DFT results

At the PBE+D3(BJ) level, tetragonal CdAg2SiSe4 (I-4, tetragonal) shows an electron effective mass of 0.09 m_e. According to PBE, tetragonal ZrPbO2Se (P4mm, tetragonal) (-1% biaxial strain in the (100) plane) has a volume of 19.8 A^3/atom. At the PET-OMAD-S (machine-learned potential) level, monoclinic Cd6SeTe5 (P2/m, monoclinic) shows a formation enthalpy of -0.29 eV per atom. According to PBEsol, cubic VZn4N4 (P-43m, cubic) (at 5 GPa) has a volume of 11.2 A^3/atom. At the PET-MAD-S 1.6 (machine-learned potential) level, hexagonal Hg2SSe (P63mc, hexagonal) shows a B0 of 50 GPa. According to PBEsol, LaScAl2O6 (I-42m) has a crystal density of 5.485 g/cc, an average nearest-neighbour interatomic distance of 1.971 Å, a cell length a of 5.211 Å, a lattice parameter c of 7.444 Å and a mean Sc-site bond distance (CN = 12) of 2.620 Å. At the GW (G₀W₀@PBE) level, rhombohedral BiSbTe3 (R3m, rhombohedral) shows a theoretical band gap Eg of 0.28 eV. According to PBEsol, a sheet of BiSbSe2Te has an IP of 5.60 eV.